First-principles data

Task: estimate the DFT (PBEsol) result for diffusion of the pair of substitutional Mn and a vacancy on Al sites along the Σ5 (310)[001] symmetric tilt grain boundary in CsCl-type IrAl (remark: not checked against measurements).
Answer: defect segregation energy, E_seg, from the IrAl bulk to the boundary (negative for attraction) 0.46 eV